DFT results

Compound & Symmetry & Theory & Result \\
\hline
SrYAgSe$_{3}$(010) slab & Cmcm & r2SCAN meta-GGA & surface energy 0.62 J/m² \\
Mg$_{3}$SeS$_{2}$ & Cc & r2SCAN meta-GGA & modulus of rigidity 20 GPa; Young's modulus (Y) 54 GPa \\